Calculated properties

ordered In0.5Al0.5S (space group P2_1/c) / HSE06 / calculated direct band gap: 2.08 eV
BF(N1CC1)2, 400 °C / B3LYP-D3(BJ) saddle energies with OrbMol vibrations in transition-state theory and a hole-coating simulation / log₁₀ of the exposure needed for conformal coating of the hole (Pa·s): 4.69 / common logarithm of the covered fraction of the less reactive surface: -0.60